| compound | space group | theory | atomic volume [Å³ per atom] |
|---|---|---|---|
| BaPbRu2O6 | Imm2 | GGA-PBE | 13.0 |